Computed values

Q: What does r2SCAN give for Li4C4Bi [R-3m]?
A: The r2SCAN square-wire resistivity ρ (w = 8 nm, T = 300 K) is 29.2 μΩ·cm.

Task: estimate the r2SCAN+rVV10 result for the (01-18) face of Si6Sb3As [R3m] (remark: may be polar).
Answer: surface energy per unit area 0.9 J/m^2

Q: What does LDA give for ScHf3N4 [R-3m]?
A: The modulus of rigidity is 183 GPa and the modulus of elasticity is 450 GPa.

Q: What does at 0 K, r2SCAN give for LiBe4V3N8 [P-4]?
A: The maximum clamped Pockels coefficient r^S is 4.22 pm/V, the max. n³r^S/ε (ε parallel to the field) is 5.51 pm/V and the constant-strain EO figure of merit n³r in the most favorable direction is 90.0 pm/V.

Q: What does Boltzmann equation in the hybrid HSE06 give for K4Tl4Al6Si6O24ClF [P23] (temperature: 300)?
A: The orientationally averaged κ_ph at room temperature from the BTE with HSE06 force constants is 1.38 W/mK, the κ_L along the lowest-κ direction at room temperature (HSE06, BTE) is 1.38 W/mK, the κ_L anisotropy (max/min) at room temperature from the HSE06 phonon BTE is 1.00, the mean relative phonon linewidth at room temperature (HSE06) is 5.9 % and the proportion of κ_lat carried by interband phonon tunnelling at room temperature in HSE06 is 45 %.

Q: What does r2SCAN give for AgAu2Ge2Si3P6 [I-42m]?
A: The magnetic moment is 0.0 μ_B/atom.

Q: What does linear response in r2SCAN give for CrRu5B12 [P-6m2] (spin-orbit: if heavy)?
A: The dimensionless e-ph coupling constant is 0.27.

Task: estimate the r2SCAN with independent particles and r2SCANh's gap result for chalcopyrite ZnGeSb2 [I-42d] (gap: own, wavelength: 589, thickness: 500).
Answer: spread of the absorption onset energy E_onset between polarisations 0.10 eV, α at λ = 589 nm 47.43 per μm, theoretical maximum solar cell efficiency for a film 500 nm thick 17.5 % and ε_∞ (IPA) 15.69

Q: What does strained cells' levels (r2SCAN, without spin-orbit coupling) give for Se5S [C2] (temperature: 600, bands: hse06, carriers: holes, doping: 19)?
A: The deformation potential E_def of the valence band is 2.0 eV.

Q: What does isotropic Eliashberg theory in r2SCAN give for YScZrB6 [P6mm] (spin-orbit: if heavy)?
A: The superconducting critical temperature T_c (isotropic Migdal–Eliashberg, r2SCAN, with any spin–orbit coupling correction) is 0.1 K.

Q: What does r2SCAN+rVV10 give for MgHgCd [I4mm]?
A: The ΔE_f is -0.1 eV/atom.

Task: estimate the r2SCAN result for Sr3Co4Ge4 [I-43m].
Answer: largest atomic magnetic moment 1.34 Bohr magnetons, saturation magnetisation μ_0M_s 0.00 T, magnitude of the spin polarization at the Fermi level 0.00 % and ferromagnetic stabilization energy relative to the lowest competing magnetic order -53.5 meV per magnetic atom

Task: estimate the r2SCAN result for Hf2CN [P6_3/mmc].
Answer: crystal density 13.20 g/cm^3, formation energy ΔE_cp relative to the most competing phases 45 meV atom⁻¹, energy of cohesion 7.86 eV/atom and density of states at the Fermi level 0.14 per eV per atom

Task: estimate the r2SCAN result for the (11-20) face of SiBCP [P3m1].
Answer: surface energy per unit area 1.9 J/m^2

Task: estimate the r2SCAN+U result for Nb6V3O11 [P-3m1].
Answer: crystal density 6.20 g/cm^3, formation energy ΔE_cp relative to the most competing phases 42 meV atom⁻¹ and density of states at the Fermi level 0.09 per eV per atom

Q: What does r2SCAN+rVV10 give for the (010) surface of CsYAgTe3 [Cmcm]?
A: The vacuum work function is 2.9 eV.